Calculated properties

With r²SCAN, we obtain for Ca2PtSe in R-3m a calculated band gap of 1.16 eV.

With GGA-PBEsol, we obtain for Li2Ba2ZrSeS4 in C2/m a bulk elastic modulus of 44 GPa.

Calculations on In6PAs4Sb in P3m1 with GGA-PBEsol yield an elastic modulus C44 of 20.76 GPa, a Poisson's ratio ν_H in the Hill approximation of 0.303, an empirically estimated Vickers hardness of 3.708 GPa, a polycrystalline P-wave velocity of 3.974 km/s, a shear sound speed (polycrystalline) of 2.113 km/s and an elastic-constant Debye temperature T_D of 229.6 K.

Calculations on Pb2CdSn2S5 in R-3m with r²SCAN yield an orientationally averaged effective hole mass (harmonic average) of 0.220 m_e.